First-principles data

compound & symmetry & functional & result & experiment \\
\hline
silver metagermanate (Ag$_2$GeO$_3$) & P2$_1$2$_1$2$_1$, No. 19 & HSE06 & calculated least direct gap 1.31 eV; calculated band gap with spin-orbit coupling 1.27 eV & Ag2GeO3 (phase not stated): band gap 1.8 eV \\
CaZrN$_2$ & R$\bar{3}$m, No. 166 & HSE06 & calculated least direct gap 2.12 eV & - \\
RbMgBO$_3$ & P2$_1$3, No. 198 & HSE06 & calculated least direct gap 6.34 eV & - \\
zinc cyanamide (ZnCN$_2$) & R$\bar{3}$m, No. 166 & HSE06 & calculated least direct gap 4.80 eV & - \\